Calculated properties

- O₄TaW (P6̄m2): PBE+U DOS within ~0.2 eV of E_F 0.495 states/eV per atom
- BiLaO₆Ti₂ (P4/mmm), at 8 gigapascals: LAK DOS within ~0.2 eV of E_F 0.615 states/eV per atom
- GePd₆Si₂ (P6̄), -1.5% biaxial strain parallel to (0001): PBEsol (remark: doubtful: the k-mesh, or the interpolation on it, may be too coarse) DOS within ~0.2 eV of E_F 0.217 states/eV per atom
- InIr (Pm3̄m): WC DOS within ~0.2 eV of E_F 0.620 states/eV per atom, mean magnitude of the group velocity on the Fermi surface 3.113 10⁵ m/s